Simulation summary

At the MACE-MPA-0 (machine-learned potential) level, a (10-10) slab of hexagonal Zr6ZnSb2 (P-62m, no. 189) (t_film = 13.2 Å) shows an E_surf of 1.30 J/m2.
At the BEEF-vdW level, a (10-10) slab of hexagonal Sc3RhPd2Ga3 (P-62m, no. 189) (t_film = 12.6 Å) (remark: doubtful: it includes the strain energy of another functional's geometry) shows an E_surf of 1.50 J/m2.
At the HSE06 level, a (100) slab of tetragonal NbRh2Zn (I4/mmm, no. 139) (t_film = 4.0 Å) (remark: doubtful: it includes the strain energy of another functional's geometry) shows an E_surf of 2.31 J/m2.
According to r²SCAN, a (001) slab of orthorhombic BaCaSn (Pnma, no. 62) (t_film = 14.3 Å) has an E_surf of 0.59 J/m2.
According to HSE06, a (010) slab of orthorhombic La3Al3Si (Imm2, no. 44) (t_film = 4.4 Å) (remark: doubtful: it includes the strain energy of another functional's geometry) has an E_surf of 1.13 J/m2.
According to r²SCAN, a (100) slab of tetragonal Ta7Nb (I4/mmm, no. 139) (t_film = 7.0 Å) has an E_surf of 2.53 J/m2.
According to mBEEF, a (110) slab of tetragonal Mg4ZrAg5 (P4/mmm, no. 123) (t_film = 6.8 Å) (remark: doubtful: it includes the strain energy of another functional's geometry) has an E_surf of 0.99 J/m2.
According to EAM (force field), the (100) surface of Ni2Cu (C2/c) (9.5 Å film) has an E_surf of 3.13 J/m2.
According to HSE06, a (111) slab of cubic Sc6In2O (Fm-3m, no. 225) (t_film = 5.1 Å) (remark: doubtful: it includes the strain energy of another functional's geometry) has an E_surf of 1.23 J/m2.
At the PET-MAD-S 1.6 (machine-learned potential) level, a (100) slab of tetragonal ScHfCu (P4/nmm, no. 129) (t_film = 4.7 Å) shows an E_surf of 1.90 J/m2.
According to MACE-MPA-0 (machine-learned potential), a (11-20) slab of hexagonal Cu6InSn (P-6m2, no. 187) (t_film = 13.6 Å) has an E_surf of 0.91 J/m2.
At the r²SCAN+rVV10 level, the (10-11) surface of Fe4Ni (R-3m) (8.4 Å film) shows an E_surf of 2.71 J/m2.
At the PET-MAD-S 1.6 (machine-learned potential) level, the (001) surface of Au3InSb2 (I4/mmm) (8.6 Å film) shows an E_surf of 0.21 J/m2.
At the SevenNet-0 (machine-learned potential) level, a (11-20) slab of rhombohedral Ag4Cu3Al (R3m, no. 160) (t_film = 4.2 Å) shows an E_surf of 1.02 J/m2.
According to r²SCAN, a (001) slab of tetragonal Hf5C4N (I4/m, no. 87) (t_film = 9.2 Å) has an E_surf of 1.84 J/m2.
According to HSE03, a (110) slab of tetragonal Ca3SnSe4 (P4/mmm, no. 123) (t_film = 8.8 Å) (remark: doubtful: it includes the strain energy of another functional's geometry) has an E_surf of 0.35 J/m2.
According to HSE06, a (110) slab of monoclinic ThPo2Br2 (C2/m, no. 12) (t_film = 11.8 Å) (remark: doubtful: it includes the strain energy of another functional's geometry) has an E_surf of 0.15 J/m2.
At the LDA level, a (100) slab of tetragonal RbCl2 (I4/mmm, no. 139) (t_film = 4.5 Å) (remark: doubtful: it includes the strain energy of another functional's geometry) shows an E_surf of 0.22 J/m2.
According to r²SCAN, a (001) slab of tetragonal GdNbO4 (I41/a, no. 88) (t_film = 5.5 Å) (remark: doubtful: it includes the strain energy of another functional's geometry) has an E_surf of 0.92 J/m2.
According to r²SCAN, a (110) slab of tetragonal RuAl8 (I4/mmm, no. 139) (t_film = 11.9 Å) has an E_surf of 1.19 J/m2.
According to PET-OMAD-S (machine-learned potential), a (100) slab of orthorhombic CaPtGe (Imm2, no. 44) (t_film = 4.3 Å) has an E_surf of 1.01 J/m2.
According to LDA, a (100) slab of tetragonal CaMgSb (I4/mmm, no. 139) (t_film = 6.6 Å) (remark: doubtful: it includes the strain energy of another functional's geometry) has an E_surf of 1.03 J/m2.
According to HSE06, a (010) slab of orthorhombic NbPtSi (Pnma, no. 62) (t_film = 7.6 Å) (remark: doubtful: it includes the strain energy of another functional's geometry) has an E_surf of 2.56 J/m2.
At the HSEsol level, a (101) slab of tetragonal MnRh2Al3 (P4/mmm, no. 123) (t_film = 11.2 Å) (remark: doubtful: it includes the strain energy of another functional's geometry) shows an E_surf of 2.42 J/m2.